DFT results

Compound; Symmetry; Case; Functional; Formation energy [eV per atom]
ZrAgAu; Cmcm; -; r2SCAN+rVV10; -0.37
F₁₀O₁₁Sc₈Sn₄; P1; -; r2SCAN+rVV10; -3.45
La₂PbRuZn; Pmc2₁; -; r2SCAN; -0.45
Si₂V₅; I4/mcm; non-spin-polarized; r2SCAN; -0.27